Simulation summary

Formula	Space group	Method	Result	experimental value
CuCd2O3	Immm	r2SCAN+U	total magnetic moment per atom 0.00 Bohr magnetons per atom	-
monoclinic YTa3N6	P21/m	r²SCAN	theoretical E_gap 1.18 eV	-
orthorhombic VO2	Pca21	r2SCAN+U	enthalpy of formation -2.46 eV per atom	VO2 (P21/c): formation enthalpy = -172 kcal/mol (298 K)
IrVO3	P-1	r2SCAN+U	D_calc 9.08 g/cm3; decomposition energy (negative if stable) 81 meV/atom; DOS at EF 0.27 per eV per atom	-